Calculated properties

Within HSE06 ΔSCF on r2SCAN+rVV10 geometries, a C atom (bonded to H and 2 C; one of 5 alike) of intact adsorbed aniline on bare β-Ga<sub>2</sub>O<sub>3</sub> (010) surface (surface coverage 0.73 nm⁻²) (remark: its lab check passed, but had no case like this; the surface is metastable, as it has a lower form) is found to have a BE(C 1s) relative to E<sub>vac</sub> of the surface prior to adsorption (single-line experimental calibration) of 291.09 eV.

A nearest-neighbor V<sub>Si</sub>–Mg<sub>Si</sub> pair in 4H-silicon carbide (Si_k–Si_k site pair, M(q = -1) = 1 μ_B, M(q = -2) = 2 μ_B, with the q = -2 state metastable) was studied in HISS (remark: the same atoms are lower as another defect; may be a broken-symmetry spin state; the spin is unsure; the pair isn't bound at some charges; this method missed its lab check), where its (-/2-) CTL above the VBM equals 2.11 eV and its (-/2-) CTL below the CBM equals 1.57 eV.

Within r2SCAN ΔSCF on r2SCAN+rVV10 geometries, an O atom (in C3H9O4Si; bonded to O and C) of the adsorbed product of the step O-SiHMe(OEt)* + O3 → O-SiH(OEt)(OOOMe)* (earlier: SiHMe(OEt)2 binds at O-H and loses OEt as EtOH) on hydroxylated α-cristobalite SiO<sub>2</sub>(101) (single silanols, 4.9 OH/nm²) (surface coverage 0.61 nm⁻²) (remark: its lab check passed, but had no case like this; the product may have lower forms) is found to have an O 1s CLS in the initial-state approximation, relative to the substrate peak of 1.84 eV.

A nearest-neighbor V<sub>O</sub>–Sc<sub>Hf</sub> pair in ordered Hf<sub>0.5</sub>Zr<sub>0.5</sub>O<sub>2</sub> (Pc) (polar orthorhombic, layer-by-layer Hf/Zr ordering on (001), defect charge +2, total spin 1/2, O site (nearest neighbors: 2 Hf + 1 Zr, avg. 2.11 Å), defect point group ≈ C1) was studied in HSE06 hybrid DFT, where its net spin magnetization summed over all Hf sites equals -0.01 electrons, its net spin magnetization summed over all O sites equals 1.04 electrons, its net spin magnetization summed over all Sc sites equals -0.01 electrons and its net spin magnetization summed over all Zr sites equals -0.03 electrons.

Rh<sub>Si</sub> in Mo<sub>3</sub>Si (trimolybdenum silicide) (Pm-3n) (chemical potentials bounded by the elemental phases or spontaneous vacancy formation, competing compounds not considered) was studied in RPBE on r2SCAN geometries (remark: not checked against measurements), where its solution energy of Rh under Mo-rich conditions, relative to bulk Rh equals -0.04 eV and its solution energy of Rh under Si-rich conditions, relative to bulk Rh equals 1.19 eV.

The band of the scissor of SiH2 bonded to two Ge (one mode per cell) at the reacting site before the step SiH2* → Si* + H2(g) (bridging the two atoms of one dimer (Ge and Ge)) on otherwise H-covered Si(001)-2×1 with a top layer of Ge (cell area 2.4 nm²) was studied in r2SCAN+rVV10 (remark: not checked against measurements), where its infrared intensity per cell for polarization perpendicular to the surface equals 63 km/mol.

A C atom (in C4H10N; bonded to 3 H and C; C-C 1.51 Å) of reacted Hf(NEt2)4 (split into C12H30HfN3 (on O) and C4H10N (on Mo)) on Mo(110), with half a layer of O in threefold hollows (2×1) (coverage 0.55 per nm²) was studied in r2SCAN+rVV10 (remark: other products may be lower), where its shortest C-H bond distance equals 1.09 Å, its longest C-H bond distance equals 1.11 Å and its perpendicular height above the outermost heavy atom of the adsorbate-free substrate equals 1.7 Å.

the wet-etch step in which aqueous OH⁻ breaks the SiH-Si bond at a Si(111)-like corner of the H-capped Si10 cage (3 extra explicit H2O, [etchant] = 1 M, associative pathway) was studied in ωB97M-V/SMD//B3LYP-D4 (remark: this method missed its lab check; no saddle was found, so a constrained structure stands in for it; in ωB97M-V/SMD it lies below a neighboring minimum, so is no barrier from that side), where its Gibbs free energy ΔG at 25 °C of the second transition state, in which the Si–Si bond breaks, referenced to infinitely separated reactants equals 23.1 kJ/mol.

Within detailed balance with unit sticking on rev-vdW-DF2, RuO2 adsorbed on Al/Ru-terminated RuAl(110) (remark: this method missed its lab check on binding energies) is found to have a lg(k<sub>des</sub>/s⁻¹) at T = 200 °C of -37.3, a lg(k<sub>des</sub>/s⁻¹) at T = 300 °C of -27.7 and a lg(k<sub>des</sub>/s⁻¹) at T = 400 °C of -21.0.

Cu<sub>Zn</sub> in cubic zinc sulphide (net spin moment: 1 μB for charge 0, 0 μB for charge -1) was studied in HSE06 hybrid DFT (remark: such values missed their lab check), where its PL band width W(0 K) for electron capture by the 0 state equals 0.20 eV and its emission bandwidth at 0 K for hole capture by a center of charge -1 equals 0.19 eV.

Within HSE06 hybrid DFT, an O atom (bonded to 2 Si at 1.61 to 1.65 Å with an angle of 125°; 2.4 Å from the defect's centre; 3.6 Å into the amorphous SiO2 from the interface) at interstitial H (charge -1; 2.0 Å into the amorphous SiO2 from the interface) in a stack of SiO<sub>2</sub> on strained Si<sub>0.5</sub>Ge<sub>0.5</sub>(001) lattice-matched in plane to Si (remark: one small model of the interface; the alloy is an ordered stand-in) is found to have a ground-state intrinsic atomic orbital charge q<sub>IAO</sub> of O of -0.93 e.

An In atom (bonded to 5 O; 2.19 Å from the defect) at an O vacancy (charge +2; the missing O was bonded to 2 In and 2 Zn; nearest metals Zn at 2.0 Å, In at 2.2 Å, Zn at 2.3 Å, In at 2.4 Å and In at 3.6 Å) in amorphous In-Zn oxide (In:Zn = 2:1) was studied in HSE06 on r2SCAN geometries (remark: such values missed their lab check, which had only other elements; a learned potential made the glass; includes a lasting rearrangement of the glass), where its ¹¹⁵In C_Q equals 162 MHz.

An O atom (neighbours Ga at 1.84 Å (which has 4 O), Zn at 2.02 Å (4 O), In at 2.11 Å (5 O); 3.22 Å from the defect) at an O vacancy (charge +2; the missing O was bonded to 4 Zn; nearest metals Zn at 2.3 Å, Zn at 2.4 Å, Zn at 2.4 Å, Zn at 3.3 Å and Zn at 3.4 Å) in amorphous InGaZnO4 was studied in LAK ΔSCF on r2SCAN geometries (remark: not checked against measurements; a learned potential made the glass; without the cell's charged background, about 0.2 eV higher per unit of positive charge), where its O 1s core-level shift (CLS) from the mean O binding energy in the pristine film equals -0.10 eV.

A nearest-neighbor V<sub>N</sub>–Mg<sub>B</sub> pair in h-boron nitride (at the measured lattice, charge +1, spin 1/2, about Cs symmetry, nucleus: B with 3 N at 1.44 to 1.45 Å, 3.78 Å from the atom with the most spin, mean of 2 alike) was studied in HSE06 hybrid DFT (remark: in a test radical the isotropic part was over 25% off the all-electron value), where its isotropic ¹¹B hyperfine coupling constant equals 3.49 MHz and its A<sub>dip</sub>(¹¹B) (A∥ = A<sub>iso</sub> + 2A_dip) equals 0.79 MHz.

the gas-phase protolysis ScBr3 + CH3CH2OH → Sc(CH3CH2O)Br2 + HBr was studied in ωB97X-D3(BJ), where its new Sc–O bond length in the first product equals 1.81 Å, its MBO(Sc–O) for the new bond in the first product equals 1.07, its Sc Hirshfeld charge (first product) equals 0.67 e, its new H–Br bond length in the second product equals 1.42 Å and its H-Br Mayer BO (bond formed, product 2) equals 0.99.

Within DFT-LDA, wurtzite AlN co-doped with Ca (16.7% of cation sites) and Zr (16.7% of cation sites) ((0001) film, -1% biaxial strain, Al<sub>32</sub>Ca<sub>8</sub>Zr<sub>8</sub>N<sub>48</sub> SQS cell, homogeneous polarization switching via the h-BN-like structure) (remark: the same calculation in r2SCAN+rVV10 missed its lab check; real films switch at far lower fields) is found to have an intrinsic coercive field for forward switching, from the steepest slope of the energy path of 28.3 MV/cm and an intrinsic coercive field for backward switching, from the steepest slope of the energy path of 29.1 MV/cm.

A nearest-neighbor V<sub>P</sub>–N<sub>P</sub> pair in GaP (gallium phosphide) (charge state -1) was studied in r2SCAN meta-GGA, where its Q_Ga (Bader, single atom at r = 0.9 Å from the defect centre) equals 0.69 e, its Q_Ga (Bader, single atom at r = 2.5 Å from the defect centre) equals 0.56 e, its Q_Ga (Bader, single atom at r = 2.7 Å from the defect centre) equals 0.97 e, its Q_Ga (Bader, single atom at r = 2.9 Å from the defect centre) equals 0.96 e, its Q_Ga (Bader, single atom at r = 3.0 Å from the defect centre) equals 0.56 e and its Q_P (Bader, single atom at r = 3.0 Å from the defect centre) equals -0.80 e.

A nearest-neighbor Si<sub>Zr</sub>–Ge<sub>Zr</sub> pair in baddeleyite (zirconium dioxide) (charge +1, spin 1/2, about C1 symmetry, nucleus: Zr with 7 O at 2.04 to 2.29 Å, 2.19 Å from the atom with the most spin) was studied in PBEsol on HSE06 geometries (remark: the isotropic part lacks core polarization), where its Zr-91 spin-dipolar hyperfine constant A<sub>dip</sub> (A∥ = A<sub>iso</sub> + 2A_dip) equals -1.02 MHz.

Within rev-vdW-DF2 with HSE06 band edges, Pd<sub>Zn</sub> in ordered Mg<sub>0.25</sub>Zn<sub>0.75</sub>Se (P-43m) (ordered alloy, elemental reference states for all atomic chemical potentials) (remark: not checked against measurements) is found to have an E<sub>form</sub> (E<sub>F</sub> at midgap) of 2.52 eV and a preferred defect charge q with the electron chemical potential at mid-gap of 0.00 e.

inward diffusion of N at the Si-terminated NbSi2(10-12) surface (1.0 N atoms/nm², from its most stable site on the surface to that up to 2.15 Å deep) was studied in RPBE + harmonic transition-state theory on rescaled rev-vdW-DF2 geometries and vibrations (remark: not checked against measurements), where its log₁₀ rate constant (s⁻¹) at 200 °C equals -7.1, its log₁₀ rate constant (s⁻¹) at 300 °C equals -3.5 and its log₁₀ rate constant (s⁻¹) at 400 °C equals -1.1.

an antiparallel bilayer of Sb2Te3 with its upper layer shifted 5/12 of the cell's long diagonal from AbCaB BaCbA stacking (sites lettered from the bottom, anions in capitals, AbCaB CbAcB is at 1/3) was studied in r2SCAN+rVV10 (remark: not checked against measurements), where its energy relative to AbCaB CbAcB stacking equals 16.13 meV per unit cell, its d<sub>int</sub> (distance between the layers' facing atomic planes) equals 3.177 Å and its potential step (top vacuum minus bottom vacuum) equals 30.9 mV.

Within r2SCAN meta-GGA, substitutional lanthanum on an zirconium site in a-Cu<sub>50</sub>Zr<sub>50</sub> (mean of the per-site values) (remark: a learned potential made the glass) is found to have a Q<sub>B</sub>(La) of 0.82 e, a Bader atomic volume of La of 22.1 Å³, a magnetic moment of La of 0 Bohr magnetons and a shortest La–X distance (X = any atom) of 2.86 Å.

A Zn atom (bonded to 3 O; to 4 O without the defect; 3.63 Å from the defect) at interstitial H (charge -1; as a hydroxyl; nearest metals Ga at 2.6 Å, Ga at 2.7 Å, In at 2.7 Å, In at 2.8 Å and In at 3.2 Å) in amorphous mixed oxide of indium, gallium and zinc in the atomic proportions 3:1:1 was studied in HSE06 on r2SCAN geometries (remark: such values missed their lab check; a learned potential made the glass; metals trap two of the electrons, and in HSE06 such forms are almost never as stable as charge +1), where its ⁶⁷Zn NMR quadrupolar coupling parameter C_Q equals 31.2 MHz.

Interstitial H next to interstitial H in cubic Y2O3 (Ia-3) (charge +1, spin 1/2, about C1 symmetry, nucleus: H with 1 O at 0.99 Å and 3 Y at 2.33 to 2.68 Å, part of the defect, 4.67 Å from the atom with the most spin) was studied in PBEsol on HSE06 geometries (remark: this charge is never the stable one), where its A<sub>iso</sub>(¹H) equals -0.09 MHz, its axial component b of the ¹H hyperfine tensor (with A∥ = a + 2b) equals 0.68 MHz and its local spin population from Voronoi analysis equals 0.000 electrons.

Within r2SCAN+rVV10, the band of the antisymmetric N-H stretch of weakly hydrogen-bonded NH2 bonded to Si (one mode per cell) at the reacting site after the step N-H* + Hf(NMe2)4 → N-Hf(NMe2)3* + HNMe2 on β-Si3N4(10-10) with 4.5 NH2 and 4.5 NH per nm² (1.3 nm² cell) (remark: the product may have lower forms) is found to have an average interatomic distance in the bonds that stretch of 1.016 Å, a Cartesian force constant of the bonded pair projected onto the bond axis of 39.8 eV/Å² and a d(H···N) of 2.22 Å.

Within HISS, Si on Al's site next to interstitial H in alpha-Al2O3 (R-3c) (net spin 1 μB at charge +1 and 0 μB at charge 0, in a metastable form at charge 0) (remark: one charge is never the lowest (negative U); such barriers missed their lab check, and real ones can be far lower) is found to have a classical electron-capture energy barrier from the crossing of the configuration-coordinate curves, initial charge +1 of 0.36 eV, a Marcus barrier for electron capture in charge state +1 of 0.25 eV, a classical barrier to hole trapping by the defect in charge state 0, from configuration-coordinate curves of 0.71 eV and a Marcus barrier for hole capture in charge state 0 of 0.59 eV.

Within ωB97M-V with measured sublimation enthalpies, the reaction Ni(tmeda)Cl2(g) + SiH4(g) → Ni(s) + tmeda(g) + SiCl2(g) + 2 H2(g) (tmeda: tetramethylethylenediamine) (remark: this method missed its lab check) is found to have a reaction enthalpy at 298 K of 1.01 eV.

Within HSE06 hybrid DFT, a nearest-neighbor V<sub>Al</sub>–Si<sub>Al</sub> pair in AlN (aluminum nitride) (charge +1, spin 3/2, about C1 symmetry, nucleus: Al with 4 N at 1.87 to 1.92 Å, 5.05 Å from the atom with the most spin) (remark: the ground state is unsure) is found to have an e²qQ/h of ²⁷Al of -2.99 MHz, an EFG asymmetry parameter η of 0.38, a local spin population from Voronoi analysis of 0.000 electrons, a s-projected spin magnetization within the atom's PAW sphere of -0.003 electrons, a net p-electron spin within the atom's projector augmented-wave sphere of -0.005 electrons and a d-projected spin magnetization within the atom's PAW sphere of 0.005 electrons.

Within DD-RSH-CAM, Pd on Si's site in ZrSiO4 (I41/amd) is found to have a nearest-neighbour distance d<sub>NN</sub> of Pd (neighbour: O), charge -1 of 1.86 Å, a Pd dopant offset from the lattice site at q = -1 of 0.46 Å, a nearest-neighbour distance d<sub>NN</sub> of Pd (neighbour: O), charge -2 of 1.87 Å, a Pd dopant offset from the lattice site at q = -2 of 0.69 Å, a nearest-neighbour distance d<sub>NN</sub> of Pd (neighbour: O), charge -3 of 1.96 Å and a Pd dopant offset from the lattice site at q = -3 of 0.81 Å.

Within HSE06 on r2SCAN geometries, the oxygen recoil atom in HfO<sub>2</sub> (hafnia) (monoclinic (baddeleyite), β = 99° with a < b < c, 3-coordinated by Hf, N = 192, T = 0 K, recoil direction d = [1 -0.98 0.34], 17° from the direction to a bonded neighbour, 0.6 Å miss distance from the Hf atom 2.0 Å ahead, one trajectory, recoil energy 42.8 eV) (remark: not checked against measurements; the pseudopotentials are a few % off in the closest collision) is found to have a maximum potential energy along the trajectory relative to the perfect crystal of 31.73 eV.

the gas-phase dissociative electron attachment e⁻ + LaEt2(OH) → LaEt2⁻ (rearranged) + OH was studied in PBE0-D3(BJ)//ωB97X-D3(BJ) (remark: not checked against measurements), where its thermochemical onset at 0 K equals 4.67 eV.

the electron-induced ion-pair dissociation of gaseous PH<sub>2</sub>(NiPr<sub>2</sub>) into the PH<sub>2</sub>⁻ anion and a rearranged NiPr<sub>2</sub>⁺ cation was studied in B2GP-PLYP-D3(BJ)//ωB97X-D3(BJ) (remark: not checked against measurements), where its thermochemical onset at 0 K equals 6.17 eV.